Simulation summary

Formula, Space group, Case, Method, Result
orthorhombic ZnLa2O4, No. 62, (210) surface, DFT (r2SCAN), surface energy per unit area 0.67 J/m2
rhombohedral Ga2CdLi4, No. 166, -, DFT (r2SCAN), bulk modulus 41 GPa
orthorhombic In4CuEu, No. 63, -, DFT (r2SCAN), formation energy per atom -0.37 eV/atom
rutile-type CrO2, -, "double counting: following, bands: r2scan, kelvin: 600", r²SCAN+DMFT at 600 K, resistivity change with the assumed scattering rate scaled by 0.1 7 %; DMFT-calculated S²/ρ in the PM phase at 600 K 0.2 μW/(cm K²); electronic contribution to the thermal conductivity of the paramagnetic phase at 600 K (DMFT) 2.9 W m-1 K-1
tetragonal CdAg2GeS4, No. 121, "temperature: 900, bands: hse06, carriers: holes, doping: 19", "AMSET without the carriers' screening of phonons (r²SCAN's bands fitted to HSE06's, with spin-orbit coupling)", hole mobility at 900 K (AMSET) 3 cm² V⁻¹ s⁻¹; hole drift mobility along the second-best axis at T = 900 K from AMSET 3 cm² V⁻¹ s⁻¹; fraction of hole scattering due to polar phonons in the pure crystal at 900 K 88 %; polar optical phonon scattering rate of holes in the pure crystal at 900 K 339.0 per ps; hole mobility at p = 10¹⁹ cm⁻³ and 900 K (AMSET) 3 cm² V⁻¹ s⁻¹; p-type conductivity at p = 10¹⁹ cm⁻³ and 900 K (AMSET) 5 S/cm
tetragonal SnNi2Ti2, No. 127, -, DFT (r2SCAN), cell volume per atom 14.7 Å3/atom
cubic W3Lu2O12, No. 230, -, r²SCANh, magnetization M 0.00 μ_B/atom
orthorhombic AlBe2AsSe2, No. 36, -, hybrid DFT (HSE06), calculated lowest direct bandgap 3.43 eV; calculated band-gap energy (incl. SOC) 3.05 eV; ρ 4.06 g/cm³; energy relative to competing phases 60 meV atom⁻¹
tetragonal Na4Fe3Ge3O15, No. 81, element: O, "r²SCAN, initial state alone", average O 1s binding energy in the initial-state approximation 527.65 eV; maximum O 1s BE difference between sites (initial-state estimate) 5.37 eV
hexagonal InCTe, No. 187, -, r²SCAN+rVV10, magnetization M 0.00 μ_B/atom
orthorhombic Al2Sr3Ge2, No. 71, -, DFT (r2SCAN), cell volume per atom 28.3 Å3/atom
orthorhombic Pd2Mn, No. 71, compare: structure, RPBE against the same structure relaxed again, RPBE energy above the lower-energy polymorph in the attempt's report 38 meV atom⁻¹
MoTc2Si, P42/mmc, (211) surface, DFT (r2SCAN), WF 4.37 eV
orthorhombic Pt5Si3, No. 69, -, DFT (r2SCAN), formation energy per atom -0.67 eV/atom
Ca2TeBr2, R3m, -, HSE06+D3, calculated lowest direct bandgap 3.93 eV; ρ 3.94 g/cm³; energy relative to competing phases 20 meV atom⁻¹
CuNi4O5, P-1, -, r²SCAN+U+rVV10, ρ 6.88 g/cm³; energy relative to competing phases 29 meV atom⁻¹